NaCaCrH6 (No. 216) was studied in rVV10+SOC, where its largest spin moment on one atom equals 2.742 μB and its largest orbital moment on one atom, in size equals 0.013 μB.
LaCrS3 (No. 62) was studied in DFT-PBEsol, where its largest spin moment on one atom equals 2.724 μB.
The (001) surface of wolframite-type NiMoO4 (9.7 Å thick layer) was studied in BEEF-vdW (remark: not the ground state), where its largest spin moment on one atom equals 1.509 μB.
Ga_Pb in CsAgPbF6 (No. 149) (x_Ga = 25%) was studied in DFT-r2SCAN, where its largest spin moment on one atom equals 0.282 μB.
Within M06-SX, Cs2CuMnI3Cl3 (No. 42) is found to have a largest spin moment on one atom of 4.522 μB.
Within PBEsol+SOC, Gd2TaNbO8 (No. 3) is found to have a largest spin moment on one atom of 6.742 μB and a largest orbital moment on one atom, in size of 0.015 μB.
Within DFT-r2SCAN, Ag_Ir (site 1 of 2) in RuIr2Co (No. 119) (1/16 substitution) (remark: doubtful) is found to have a largest spin moment on one atom of 1.901 μB.
Within TASK, Rb2MnHgCl6 (No. 148) (remark: not the ground state) is found to have a largest spin moment on one atom of 4.597 μB.